Simulation summary

We ran DFT-PBEsol on lanthanum orthoniobate [P$\bar{4}$m2, No. 115] (remark: doubtful: it includes the strain energy of another functional's geometry) and found that its formation enthalpy is -2.88 eV per atom.

We ran DFT-PBEsol on ReMoSe$_4$ [P$\bar{6}$m2, No. 187] and found that its electronic DOS in a window of about ±0.2 eV centered on the Fermi energy is 0.537 states/eV per atom.

When Ir (A1, Fm-3m) is measured, the Debye temperature is 425 K. When hcp iridium is calculated with DFT-PBE, the θ$_D$ from the mean sound velocity is 351.3 K.

We ran DFT-PBEsol on InGaPAs [P3m1] (-2.4% biaxial strain in the (0001) plane) and found that its lattice parameter along the a axis is 3.959 Å, its unit cell dimension c is 6.822 Å, its ρ is 5.208 g/cc, its average nearest-neighbour interatomic distance is 2.446 Å, its shortest As–neighbor distance in the first coordination shell is 2.441 Å and its first-shell As bond distance (max.) is 2.539 Å.

We ran r2SCAN+rVV10 on Zn3Cu5O8 [P4mm] and found that its magnetization M is 0.07 μ_B/atom.

We ran DFT-PBE on Zr$_4$Se$_3$S [Pm$\bar{3}$m, No. 221] and found that its volume per atom is 20.0 A^3/atom.

When AlTaN [P4/nmm, No. 129] is calculated with DFT-PBE, the wavenumber of the lowest-lying optical phonon at the Brillouin zone centre (negative if imaginary) is 85.73 cm^-1.

We ran TPSS on SnSi4C5 [P3m1] and found that its electron effective mass m* is 0.40 m0.